Calculated properties

ωB97M-V/SMD//B3LYP-D4 with 12 explicit outer waters and a learned potential's vibrations gives the aqueous conversion of [Co(C2H6O2)(H2O)4]²⁺ (octahedral, quartet, ligand bound by 2 alcohol OH, protonated at coordinated alcohol O ×2) to [Co(C2H6O2)(H2O)5]²⁺ (octahedral, quartet, ligand bound by 1 alcohol OH, protonated at alcohol O and coordinated alcohol O) (balanced by liquid water; ligand, in any protonation state: ethylene glycol) (remark: not checked against measurements; unsure by about 10 kJ/mol; a structure keeps a stray imaginary mode) a standard ΔG at 25 °C of 2.0 kJ mol⁻¹.
ωB97M-V//ωB97X-D3(BJ) predicts that gas-phase fragmentation of the Rh(OAc)2⁻ anion to Rh(OAc)⁻ and neutral OAc (remark: not checked against measurements; a ground state's spin is unsure) has an E_diss at 0 K of 4.94 eV.